Calculated properties

When B1-phase Al₀.₆₇Sc₀.₃₃N with In occupying 8.33% of cation sites (fully relaxed Al₂₈Sc₁₆In₄N₄₈ supercell, one special quasi-random structure) is calculated with r2SCAN+rVV10 (remark: not checked against measurements), the a-axis lattice constant is 4.269 Å.
We ran HSE06 on r2SCAN geometries on an O atom (bonded to 2 In and 1 Ga; 3.70 Å from the defect) at interstitial H (charge -1; as a hydroxyl; nearest metals Zn at 2.3 Å, Zn at 2.6 Å, In at 2.9 Å, In at 3.0 Å and In at 3.3 Å) in low-density amorphous InGaZnO₄ (5.24 g/cm³) (remark: such values missed their lab check; a learned potential made the glass; metals trap two of the electrons, and in HSE06 such forms are almost never as stable as charge +1) and found that its electric quadrupole coupling constant C_Q of the O-17 nucleus is 4.89 MHz.
When an O atom (bonded to 1 In and 2 Ga; 2.61 Å from the defect) at an O vacancy (charge 0; the missing O was bonded to 3 Ga; nearest metals Ga at 1.5 Å, Ga at 1.8 Å, Ga at 2.1 Å, Ga at 3.2 Å and Ga at 3.5 Å) in In-Ga-O in the amorphous phase (In:Ga at. ratio 1:5) is calculated with r2SCAN meta-GGA (remark: such values missed their lab check; a learned potential made the glass), the electric quadrupole coupling constant C_Q of the O-17 nucleus is 5.01 MHz and the quadrupolar asymmetry is 0.76.
We ran rev-vdW-DF2 on CCC on Si-terminated RhSi(011) in the MnP structure, indexed with b < a < c and found that its net atoms-in-molecules (AIM) charge of the adsorbate is -1.83 e, its adsorption-induced work function shift Δφ for a surface area of 1.58 nm² per adsorbate is 0.14 eV and its harmonic ν_max of the adsorbate is 1676 cm-1.
When Mo(NH₃)(CO)₅* → Mo(NH₃)(CO)₄* + CO* on the Mo/N-terminated β-Mo₂N(001) surface is calculated with RPBE//rev-vdW-DF2 (remark: this method puts whole depositions too far uphill), the reaction energy with each species adsorbed separately is -0.92 eV.
When the reaction HfCp(NMe2)3 → C11H22HfN3* + H* (by C-H scission; HfCp(NMe2)3 = (cyclopentadienyl)tris(dimethylamido)hafnium) at a full inhibitor layer of CF3COOH (bound by CF3COOH → C2OF3* + O* + ½ H2; 3.4 per nm²) on clean tungsten (110) surface (1.48 nm² surface unit cell) is calculated with r2SCAN+rVV10 (remark: not checked against measurements), the saddle-point energy relative to the isolated reactants is -1.40 eV and the ΔETS = ETS(with inhibitor) − ETS(without inhibitor), best site on each surface is 1.81 eV.
We ran PBE0-D3(BJ)//ωB97X-D3(BJ) on the gas-phase dissociative electron attachment e⁻ + MoCpBr2 → MoBr2 + Cp⁻ (remark: not checked against measurements) and found that its thermodynamic energy threshold E_thr at 0 K is 2.06 eV.
When B2 PdIn (r2SCAN-optimized geometry) is calculated with r2SCAN + spin-orbit coupling + Boltzmann transport with a constant mean free path (remark: the same calculation in r2SCAN missed its lab check), the single-band carrier concentration at 295 K from the absolute value of the mean RH is 9.57 ×10²² cm⁻³ and the μH/λ at 295 K (mean free path λ in nm) is 0.720 cm²/Vs.